We ran r²SCAN+U on ZnNiPt2O4 in F222, orthorhombic and found that its maximum local magnetic moment is 1.62 μB, its spontaneous magnetization is 0.00 T and its energy of the lowest non-ferromagnetic order relative to the ferromagnetic state is -33.2 meV per magnetic atom. We ran GGA-PBEsol on rhombohedral perovskite LaNiO3 (remark: the magnetic order is undecided) and found that its maximum local magnetic moment is 0.12 μB, its spontaneous magnetization is 0.03 T, its abs((N_↑ − N_↓)/(N_↑ + N_↓)) at EF is 21 % and its energy of the lowest non-ferromagnetic order relative to the ferromagnetic state is 1 meV per magnetic atom. When ZnNiPdO4 in P4_122, tetragonal is calculated with r²SCAN+U, the maximum local magnetic moment is 1.68 μB, the spontaneous magnetization is 0.00 T and the energy of the lowest non-ferromagnetic order relative to the ferromagnetic state is -3 meV per magnetic atom. When K3Tc4O12 in P23 is calculated with r²SCAN+rVV10 (remark: the magnetic order is undecided), the maximum local magnetic moment is 0.18 μB, the spontaneous magnetization is 0.06 T, the abs((N_↑ − N_↓)/(N_↑ + N_↓)) at EF is 4 % and the energy of the lowest non-ferromagnetic order relative to the ferromagnetic state is 3 meV per magnetic atom. When La7Ti8O24 in R32, rhombohedral is calculated with r2SCAN meta-GGA (remark: the magnetic order is undecided), the maximum local magnetic moment is 0.41 μB, the spontaneous magnetization is 0.12 T, the abs((N_↑ − N_↓)/(N_↑ + N_↓)) at EF is 85 % and the energy of the lowest non-ferromagnetic order relative to the ferromagnetic state is 1 meV per magnetic atom. We ran r2SCAN meta-GGA on Mg2TiH6 in P-3m1 and found that its maximum local magnetic moment is 0.33 μB, its spontaneous magnetization is 0.00 T, its abs((N_↑ − N_↓)/(N_↑ + N_↓)) at EF is 0.00 % and its energy of the lowest non-ferromagnetic order relative to the ferromagnetic state is -6 meV per magnetic atom. When Hf2CoCuSn2 in Pmn21 is calculated with r2SCAN meta-GGA, the maximum local magnetic moment is 1.00 μB, the spontaneous magnetization is 0.00 T, the abs((N_↑ − N_↓)/(N_↑ + N_↓)) at EF is 0.00 % and the energy of the lowest non-ferromagnetic order relative to the ferromagnetic state is -18 meV per magnetic atom. We ran r²SCAN+U on CuMg5O6 in C2 and found that its maximum local magnetic moment is 0.66 μB, its spontaneous magnetization is 0.00 T and its energy of the lowest non-ferromagnetic order relative to the ferromagnetic state is -22 meV per magnetic atom. We ran r2SCAN meta-GGA on Sr2NbO4 in I4/mmm, tetragonal and found that its maximum local magnetic moment is 0.31 μB, its spontaneous magnetization is 0.00 T, its abs((N_↑ − N_↓)/(N_↑ + N_↓)) at EF is 0.00 % and its energy of the lowest non-ferromagnetic order relative to the ferromagnetic state is -7.6 meV per magnetic atom. When Ca5V3O13 in P6_3/m, hexagonal is calculated with r2SCAN meta-GGA, the maximum local magnetic moment is 0.88 μB, the spontaneous magnetization is 0.00 T and the energy of the lowest non-ferromagnetic order relative to the ferromagnetic state is -12 meV per magnetic atom. When NiPdO2 in Pmna, orthorhombic is calculated with r²SCAN+U, the maximum local magnetic moment is 1.61 μB, the spontaneous magnetization is 0.00 T and the energy of the lowest non-ferromagnetic order relative to the ferromagnetic state is -29 meV per magnetic atom. We ran r²SCAN+U on PbCoGeO4 in P6_3, hexagonal (remark: the magnetic order is undecided) and found that its maximum local magnetic moment is 2.50 μB, its spontaneous magnetization is 0.00 T and its energy of the lowest non-ferromagnetic order relative to the ferromagnetic state is -1 meV per magnetic atom. When LiMn2Te3 in P6_322, hexagonal is calculated with r2SCAN meta-GGA, the maximum local magnetic moment is 4.40 μB, the spontaneous magnetization is 0.73 T, the abs((N_↑ − N_↓)/(N_↑ + N_↓)) at EF is 99 % and the energy of the lowest non-ferromagnetic order relative to the ferromagnetic state is 8 meV per magnetic atom. We ran r2SCAN meta-GGA on Fe3Rh in Fm-3m and found that its maximum local magnetic moment is 3.12 μB, its spontaneous magnetization is 2.22 T, its abs((N_↑ − N_↓)/(N_↑ + N_↓)) at EF is 36 % and its energy of the lowest non-ferromagnetic order relative to the ferromagnetic state is 231 meV per magnetic atom. In experiments on Fe0.75Rh0.25 (alloy), the saturation moment per atom is 2.39 μB (0 K). When GdAgTi2O6 in Pmc2_1, orthorhombic is calculated with r2SCAN meta-GGA, the maximum local magnetic moment is 6.87 μB, the spontaneous magnetization is 0.00 T and the energy of the lowest non-ferromagnetic order relative to the ferromagnetic state is -1 meV per magnetic atom. When Zn6Mn5Ge2SiN14 in P1, triclinic is calculated with r2SCAN meta-GGA, the maximum local magnetic moment is 3.53 μB, the spontaneous magnetization is 0.00 T, the abs((N_↑ − N_↓)/(N_↑ + N_↓)) at EF is 0.00 % and the energy of the lowest non-ferromagnetic order relative to the ferromagnetic state is -47 meV per magnetic atom. We ran r²SCAN+U on K2BaNiO3 in P4/mmm, tetragonal and found that its maximum local magnetic moment is 1.35 μB, its spontaneous magnetization is 0.00 T and its energy of the lowest non-ferromagnetic order relative to the ferromagnetic state is -5 meV per magnetic atom. When Ag2CuO4 in P-1, triclinic is calculated with r²SCAN+U, the maximum local magnetic moment is 0.57 μB, the spontaneous magnetization is 0.00 T and the energy of the lowest non-ferromagnetic order relative to the ferromagnetic state is -7 meV per magnetic atom. When Mg2Ti6Zn in I4/mmm, tetragonal is calculated with r²SCAN+rVV10, the maximum local magnetic moment is 0.48 μB, the spontaneous magnetization is 0.04 T, the abs((N_↑ − N_↓)/(N_↑ + N_↓)) at EF is 15 % and the energy of the lowest non-ferromagnetic order relative to the ferromagnetic state is -5 meV per magnetic atom. When ZrTi4Mo in P-3m1 is calculated with r2SCAN meta-GGA, the maximum local magnetic moment is 1.07 μB, the spontaneous magnetization is 0.00 T and the abs((N_↑ − N_↓)/(N_↑ + N_↓)) at EF is 0.00 %. We ran r2SCAN meta-GGA on Hf2Nb5Co in P4/mmm, tetragonal and found that its maximum local magnetic moment is 1.37 μB, its spontaneous magnetization is 0.05 T, its abs((N_↑ − N_↓)/(N_↑ + N_↓)) at EF is 1 % and its energy of the lowest non-ferromagnetic order relative to the ferromagnetic state is 4 meV per magnetic atom. We ran r²SCAN+rVV10 on BeFeF4 in Cmcm, orthorhombic (remark: the magnetic order is undecided) and found that its maximum local magnetic moment is 3.40 μB and its spontaneous magnetization is 0.69 T. We ran r²SCAN+U on stannous tungstate (SnWO4) in Cmmm, orthorhombic and found that its maximum local magnetic moment is 0.93 μB, its spontaneous magnetization is 0.00 T and its energy of the lowest non-ferromagnetic order relative to the ferromagnetic state is -37 meV per magnetic atom. We ran r2SCAN meta-GGA on Ni2(AsO4)Cl in I4_1/amd, tetragonal and found that its maximum local magnetic moment is 1.59 μB, its spontaneous magnetization is 0.00 T and its energy of the lowest non-ferromagnetic order relative to the ferromagnetic state is -26 meV per magnetic atom. We ran r2SCAN meta-GGA on La6IrO12 in R-3, rhombohedral and found that its maximum local magnetic moment is 1.22 μB, its spontaneous magnetization is 0.00 T and its energy of the lowest non-ferromagnetic order relative to the ferromagnetic state is -1 meV per magnetic atom. We ran r²SCAN+U on copper(II) tantalate (CuTa2O6) in Immm, orthorhombic and found that its maximum local magnetic moment is 0.70 μB, its spontaneous magnetization is 0.00 T and its energy of the lowest non-ferromagnetic order relative to the ferromagnetic state is -5 meV per magnetic atom. We ran r2SCAN meta-GGA on Sr2BiCdO6 in P2_1/c, monoclinic and found that its maximum local magnetic moment is 0.17 μB, its spontaneous magnetization is 0.08 T, its abs((N_↑ − N_↓)/(N_↑ + N_↓)) at EF is 93 % and its energy of the lowest non-ferromagnetic order relative to the ferromagnetic state is 21 meV per magnetic atom. We ran r²SCAN+U on Ca2AgNi2V2O8(AsO4) in P21/c (remark: the magnetic order is undecided) and found that its maximum local magnetic moment is 1.71 μB, its spontaneous magnetization is 0.00 T and its energy of the lowest non-ferromagnetic order relative to the ferromagnetic state is 0.0 meV per magnetic atom. When MnIr2Se4 in C2/m, monoclinic is calculated with r2SCAN meta-GGA, the maximum local magnetic moment is 4.26 μB, the spontaneous magnetization is 0.00 T and the energy of the lowest non-ferromagnetic order relative to the ferromagnetic state is -28 meV per magnetic atom. We ran r2SCAN meta-GGA on PaMnCSb in P4/nmm, tetragonal and found that its maximum local magnetic moment is 4.01 μB, its spontaneous magnetization is 0.00 T and its energy of the lowest non-ferromagnetic order relative to the ferromagnetic state is -299 meV per magnetic atom. When Al2VS4 in R-3m is calculated with r²SCAN+rVV10, the maximum local magnetic moment is 2.28 μB and the energy of the lowest non-ferromagnetic order relative to the ferromagnetic state is -112 meV per magnetic atom. When K3Ti3Bi5Te in P-6m2, hexagonal is calculated with r²SCAN+rVV10 (remark: the magnetic order is undecided), the maximum local magnetic moment is 0.08 μB, the spontaneous magnetization is 0.01 T, the abs((N_↑ − N_↓)/(N_↑ + N_↓)) at EF is 3 % and the energy of the lowest non-ferromagnetic order relative to the ferromagnetic state is 0.0 meV per magnetic atom.